DFT results

crystal & symmetry & system & theory & remark & calculated band gap [eV] & measured \\
\hline
Ba3SrFe2Se9 & P3m1 & at 1.5 GPa & DFT-LDA & not the ground state & 0.00 & - \\
GeBi2S2Te2 & Pmm2 & - & optB86b-vdW & - & 0.00 & - \\
Mg2AgAlS4 & Fmm2 & - & HSE & - & 3.55 & - \\
NbPtAg3Pd & Pm & Amm2 order & HSEsol & - & 0.00 & - \\
RuCo3GeSi3 & R3 & biaxial ε_∥ = -3%, (0001) plane & DFT-LDA & - & 0.00 & - \\
massicot (lead monoxide) & - & biaxial ε_∥ = +2.4%, (100) plane & DD-RSH-CAM & - & 3.33 & unstrained PbO (orthorhombic, Pbcm): band gap 2.67 eV (300 K, indirect) \\
Cd5HgS3TeSe2 & Cm & biaxial ε_∥ = -1.6%, (001) plane & HSE & - & 1.03 & - \\
PdCu2Sn4 & C2/m & - & HSE & - & 0.00 & - \\
Ge4Si7C & P3m1 & +0.75% biaxial strain in the (0001) plane & vdW-DF3-opt2 & - & 0.00 & - \\
ScHf2NbC4 & P2/m & - & GGA-PBEsol & - & 0.00 & - \\
B2 IrAl & Pm-3m & P = 8 GPa & r²SCAN & - & 0.00 & - \\
In4GaSb5 & R-3m & P = 3 GPa & HSE & - & 0.00 & Ga0.2In0.8Sb (alloy, F-43m) at ambient pressure: band gap 0.23 eV (polycrystal, 300 K, electrical and optical) \\
Ba4AgAu2Bi & R3m & R3m order with 75% unlike pairs & HSE12s & - & 0.00 & - \\
Ag4TeSeS6 & P1 & - & LAK & - & 1.73 & - \\
RhPt2Cu4Ni & I4/mmm & biaxial ε_∥ = -1%, (001) plane & HISS+SOC & - & 0.00 & - \\
Ag2YGaGeO6 & C2 & with the lattice vectors of Ag2InGaGeO6 & DFT-LDA & - & 1.33 & - \\
Mn2MoN & R3m & - & PBEsol+DMFT & - & 0.00 & - \\
HfSi3C4 & Amm2 & Amm2 order & HSE & - & 1.85 & - \\
PbGa2Se2Te2 & Cccm & - & GGA-PBEsol & - & 1.03 & - \\
Cd8S5SeTe2 & P2/m & - & GGA-PBEsol & - & 0.00 & - \\
CoIn2TiO6 & R3 & biaxial ε_∥ = +0.75%, (0001) plane & HSE & - & 2.92 & - \\
SrCrF6 & Fm-3m & - & DFT-LDA & - & 0.00 & - \\
Zn5Ir6Al & Immm & uniaxial strain ε = +2% along [100] & mBEEF & - & 0.00 & - \\
gamma-tungsten oxide (W18O49) & - & biaxial ε_∥ = -0.75%, (001) plane & MS-PBEl & - & 0.00 & - \\